Simulation summary

CsPdCl3 (P6_3/mmc); DFT (PBE); density ρ 4.005 g cm⁻³; average nearest-neighbor distance ⟨d_NN⟩ 2.766 Å; lattice parameter a 7.358 Å; lattice parameter c 6.113 Å; mean Pd-site bond distance (CN = 6) 2.538 Å
In3GaAsBi3 (Pmm2); DFT (PBEsol); density ρ 6.864 g cm⁻³; average nearest-neighbor distance ⟨d_NN⟩ 2.765 Å; lattice parameter a 4.544 Å; cell parameter along the b axis 4.569 Å; lattice parameter c 13.01 Å; mean Bi-site bond distance (CN = 4) 2.856 Å
Al3BAs4 (Cm); DFT (PBE); density ρ 3.861 g cm⁻³; average nearest-neighbor distance ⟨d_NN⟩ 2.297 Å; lattice parameter a 14.46 Å; cell parameter along the b axis 3.872 Å; lattice parameter c 6.765 Å; angle between the a and c axes of the conventional cell 117.3 degrees
WSeO6 (P6/mmm); DFT-LDA; density ρ 5.487 g cm⁻³; average nearest-neighbor distance ⟨d_NN⟩ 1.838 Å; lattice parameter a 7.163 Å; lattice parameter c 7.331 Å; mean Se-site bond distance (CN = 6) 1.856 Å
Hf3PtS8 (R-3m); DFT (PBE); density ρ 6.116 g cm⁻³; average nearest-neighbor distance ⟨d_NN⟩ 2.487 Å; lattice parameter a 7.329 Å; lattice parameter c 17.28 Å; mean Hf-site bond distance (CN = 6) 2.555 Å
TaNbAs2O10 (Pm); r2SCAN meta-GGA; density ρ 5.555 g cm⁻³; average nearest-neighbor distance ⟨d_NN⟩ 1.797 Å; lattice parameter a 3.816 Å; cell parameter along the b axis 3.691 Å; lattice parameter c 12.38 Å; angle between the a and c axes of the conventional cell 90.05 degrees
PbS2 (P4_2/nmc); PBE+D3(BJ); density ρ 5.825 g cm⁻³; average nearest-neighbor distance ⟨d_NN⟩ 2.558 Å; lattice parameter a 4.081 Å; mean Pb-site bond distance (CN = 4) 2.558 Å
K2TaNbO6 (Fm-3m), -1.6% (001) biaxial strain; DFT (PBE); density ρ 5.860 g cm⁻³; average nearest-neighbor distance ⟨d_NN⟩ 2.150 Å; distance from potassium to the closest atom in its first coordination shell 2.800 Å; distance from K to its farthest first-shell neighbor 2.832 Å; strain perpendicular to the (001) plane 0.626 %
Hf4CN3 (C2/m), started as C2/m (form 2); r2SCAN meta-GGA; density ρ 13.60 g cm⁻³; average nearest-neighbor distance ⟨d_NN⟩ 2.247 Å; lattice parameter a 10.18 Å; cell parameter along the b axis 4.534 Å; lattice parameter c 9.092 Å; angle between the a and c axes of the conventional cell 116.6 degrees
Ti2GeSi3 (Aem2); r2SCAN meta-GGA; density ρ 4.787 g cm⁻³; average nearest-neighbor distance ⟨d_NN⟩ 2.618 Å; lattice parameter a 9.151 Å; cell parameter along the b axis 4.577 Å; lattice parameter c 8.369 Å; mean Ti-site bond distance (CN = 10) 2.711 Å
InSn (R-3m); DFT (PBEsol); density ρ 7.496 g cm⁻³; average nearest-neighbor distance ⟨d_NN⟩ 3.291 Å; lattice parameter a 3.349 Å; lattice parameter c 15.98 Å; d_min(Sn–any atom) 3.291 Å
MgCdCu2O4 (Pm); DFT (PBE); density ρ 5.253 g cm⁻³; average nearest-neighbor distance ⟨d_NN⟩ 2.002 Å; lattice parameter a 5.372 Å; cell parameter along the b axis 3.362 Å; lattice parameter c 5.760 Å; angle between the a and c axes of the conventional cell 95.08 degrees
YTaO4 (I-4m2); DFT-LDA; density ρ 6.457 g cm⁻³; average nearest-neighbor distance ⟨d_NN⟩ 2.000 Å; lattice parameter a 3.965 Å; lattice parameter c 10.92 Å; mean Y-site bond distance (CN = 6) 2.234 Å; vs measured: YTaO4 (phase not stated): density = 7.5 g/cm³ (Nb-activated phosphor)
ZrOSe (I-4m2); DFT (PBEsol); density ρ 5.200 g cm⁻³; average nearest-neighbor distance ⟨d_NN⟩ 2.284 Å; lattice parameter a 4.956 Å; lattice parameter c 9.682 Å; mean Se-site bond distance (CN = 3) 2.517 Å
Li3Sb (Pm-3m); DFT-LDA; density ρ 3.442 g cm⁻³; average nearest-neighbor distance ⟨d_NN⟩ 2.897 Å; lattice parameter a 4.097 Å; mean Li-site bond distance (CN = 12) 2.897 Å; vs measured: Li3Sb (phase not stated): density = 3.2 g/cm³ (290 K)
SnBiSbTe4 (R3m); r2SCAN+rVV10; density ρ 7.033 g cm⁻³; average nearest-neighbor distance ⟨d_NN⟩ 3.060 Å; lattice parameter a 4.377 Å; lattice parameter c 40.98 Å; mean Te-site bond distance (CN = 6) 3.242 Å
WMoP3Sb (Cm); r2SCAN meta-GGA; density ρ 8.330 g cm⁻³; average nearest-neighbor distance ⟨d_NN⟩ 2.383 Å; lattice parameter a 11.67 Å; cell parameter along the b axis 3.231 Å; lattice parameter c 5.233 Å; angle between the a and c axes of the conventional cell 92.10 degrees
HgGaSSe (R3m); r2SCAN+D3(BJ); density ρ 6.649 g cm⁻³; average nearest-neighbor distance ⟨d_NN⟩ 2.490 Å; lattice parameter a 3.733 Å; lattice parameter c 47.33 Å; mean Hg-site bond distance (CN = 4) 2.600 Å
Ca4SeTe3 (P-4m2); DFT (PBEsol); density ρ 3.636 g cm⁻³; average nearest-neighbor distance ⟨d_NN⟩ 2.945 Å; lattice parameter a 5.436 Å; lattice parameter c 9.615 Å; mean Ca-site bond distance (CN = 4) 2.984 Å
MgCd3O4 (P3m1); DFT (PBEsol); density ρ 5.804 g cm⁻³; average nearest-neighbor distance ⟨d_NN⟩ 2.109 Å; lattice parameter a 3.508 Å; lattice parameter c 11.43 Å; mean Cd-site bond distance (CN = 4) 2.181 Å
K6NbVSe8 (R3); r2SCAN meta-GGA; density ρ 3.277 g cm⁻³; average nearest-neighbor distance ⟨d_NN⟩ 2.708 Å; lattice parameter a 11.69 Å; lattice parameter c 12.98 Å; mean V-site bond distance (CN = 4) 2.291 Å
W5Ta (Cmmm); DFT (PBE); density ρ 18.55 g cm⁻³; average nearest-neighbor distance ⟨d_NN⟩ 2.750 Å; lattice parameter a 3.199 Å; cell parameter along the b axis 4.534 Å; lattice parameter c 13.58 Å; mean Ta-site bond distance (CN = 8) 2.796 Å
reidite-type HfSiO4; DFT (PBE); density ρ 7.583 g cm⁻³; average nearest-neighbor distance ⟨d_NN⟩ 1.745 Å; lattice parameter a 4.747 Å; lattice parameter c 10.52 Å; mean Hf-site bond distance (CN = 8) 2.202 Å; vs measured: density = 7.76 g/cm³ (scheelite type), a = 4.719, c = 10.433 Å (scheelite type)
Sn5MgO6 (P4mm); r2SCAN+D3(BJ); density ρ 5.711 g cm⁻³; average nearest-neighbor distance ⟨d_NN⟩ 2.154 Å; lattice parameter a 3.820 Å; lattice parameter c 14.23 Å; mean Mg-site bond distance (CN = 4) 1.962 Å
GeHf2N4 (Pm); DFT (PBEsol); density ρ 7.851 g cm⁻³; average nearest-neighbor distance ⟨d_NN⟩ 1.944 Å; lattice parameter a 8.075 Å; cell parameter along the b axis 3.353 Å; lattice parameter c 8.508 Å; angle between the a and c axes of the conventional cell 116.9 degrees
Cd2SSe (P4/nmm); rev-vdW-DF2; density ρ 6.404 g cm⁻³; average nearest-neighbor distance ⟨d_NN⟩ 2.722 Å; lattice parameter a 3.950 Å; lattice parameter c 11.16 Å; mean Cd-site bond distance (CN = 3) 2.765 Å
ZrTi2PdSi4 (Pmmm); DFT (PBEsol); density ρ 5.663 g cm⁻³; average nearest-neighbor distance ⟨d_NN⟩ 2.613 Å; lattice parameter a 3.789 Å; cell parameter along the b axis 4.252 Å; lattice parameter c 7.384 Å; mean Pd-site bond distance (CN = 6) 2.640 Å
CdHgCl4 (P-4m2); PBE+D3(BJ); density ρ 4.787 g cm⁻³; average nearest-neighbor distance ⟨d_NN⟩ 2.537 Å; lattice parameter a 4.402 Å; mean Cl-site bond distance (CN = 2) 2.537 Å
InLiSe (P4/mmm); DFT (PBE); density ρ 4.284 g cm⁻³; average nearest-neighbor distance ⟨d_NN⟩ 2.690 Å; lattice parameter a 3.748 Å; lattice parameter c 5.538 Å; mean Se-site bond distance (CN = 6) 2.690 Å
cubic NaTaO3; DFT (PBE); density ρ 6.677 g cm⁻³; average nearest-neighbor distance ⟨d_NN⟩ 2.150 Å; lattice parameter a 3.972 Å; mean Na-site bond distance (CN = 12) 2.808 Å; vs measured: a = 3.89 Å (E2_1 (perovskite type)); NaTaO3 (perovskite type, Pnma): density = 7.119 g/cm³ (X-ray cell volume)
In3GaP4 (I422); DFT (PBEsol); density ρ 5.777 g cm⁻³; average nearest-neighbor distance ⟨d_NN⟩ 2.705 Å; lattice parameter a 6.745 Å; lattice parameter c 6.800 Å; mean P-site bond distance (CN = 2) 2.622 Å
WMoSe4 (P2_1/m); PBE+D3(BJ); density ρ 8.127 g cm⁻³; average nearest-neighbor distance ⟨d_NN⟩ 2.543 Å; lattice parameter a 5.915 Å; cell parameter along the b axis 3.280 Å; lattice parameter c 12.59 Å; angle between the a and c axes of the conventional cell 94.72 degrees